Computed values

1. zinc lead oxide (Zn3Pb5O8) in P4mm, No. 99, point defect Ga_Pb (site 1 of 5), site fraction 1/10: PBE0 (remark: doubtful) cell spin magnetic moment 0.500 μ_B, maximum site-projected spin moment 0.046 μ_B